DFT results

Task: estimate the GGA-PBEsol result for the TaW6 (001) surface (C2/m, no. 12) (7.0 Å slab).
Answer: workfunction 4.14 eV

Q: What does GGA-PBEsol give for the CdZrN2 (10-10) surface (R-3m, no. 166) (5.7 Å slab)?
A: The workfunction is 3.89 eV.

Task: estimate the DFT-LDA result for the Co (001) surface (Fd-3m, no. 227) (7.6 Å slab).
Answer: total magnetic moment per atom 1.72 μB/atom

Q: What does GGA-PBE give for a (0001) film of MgTiO3 (about 9 Å thick, with Sn for the outermost Mg)?
A: The ionisation energy is 5.64 eV.

Task: estimate the GGA-PBE result for the neutral nitrogen vacancy in Al6C3N2 (R-3m, no. 166) (simulation box of 33 atoms).
Answer: mean outward relaxation of the nearest neighbours around the defect 0.064 angstrom and largest atomic shift in the host crystal 0.220 angstrom

Q: What does PBE+D3(BJ) give for a neutral arsenic-on-germanium antisite defect (site 1 of 2) in a sheet of GeAsSe (simulation box of 24 atoms)?
A: The electron affinity is 4.10 eV.

Task: estimate the GGA-PBEsol result for the (11-20) surface of KO3Br (R3m) (12.1 Å film).
Answer: calculated minimum direct energy gap 4.137 eV

Q: What does GGA-PBE give for Na2HgSn (F-43m, no. 216)?
A: The D(E) averaged from about 0.2 eV below to about 0.2 eV above EF is 0.158 states/eV per atom and the ⟨vF⟩ is 8.042 10⁵ m/s.

Q: What does GGA-PBEsol give for ordered LiSbSe1.5S0.5 (P1, no. 1)?
A: The cell length a is 5.553 angstrom, the lattice parameter b is 5.583 angstrom and the c is 6.884 angstrom.

Task: estimate the GFN1-xTB (tight binding) result for ordered Si0.625Ge0.375 (P-43m, no. 215).
Answer: calculated maximum bandgap in the neighbourhood of the Fermi energy 0.245 eV and calculated HOMO-LUMO gap 0.245 eV

Task: estimate the GGA-PBE result for a film, in (11-20) orientation, of ordered AlP0.25As0.5Sb0.25 (approximately 8 Å thick, indexed in the unit cell of the ordered structure).
Answer: ionisation energy 5.16 eV

Task: estimate the SCAN result for B substituting for Si in α-cristobalite SiO2 (P41212) (1 in 8).
Answer: total spin moment ms of the cell 1 μB and maximum spin magnetic moment on a single atom 0.224 μB

Task: estimate the HSE06@PBE result for the LiSiNO (100) surface (Pca21, no. 29) (10.5 Å slab).
Answer: ionisation energy 7.00 eV

Task: estimate the rSCAN result for CoCu5 (P-3m1, no. 164).
Answer: D(E) averaged from about 0.4 eV below to about 0.4 eV above EF 0.398 states/eV per atom, near-EF spin polarization -29.88 % and maximum spin magnetic moment on a single atom 1.929 μB

Q: What does GGA-PBE give for copper incorporated on the cadmium sublattice in zinc-blende CdSe (1 of 16 replaced)?
A: The maximum spin magnetic moment on a single atom is 0.244 μB.

Task: estimate the PBE+D3 result for a neutral Zn vacancy (site 1 of 5) in ZnS (Cm) (30-atom cell) (remark: doubtful).
Answer: total spin moment ms of the cell 0.142 μB and maximum spin magnetic moment on a single atom 0.051 μB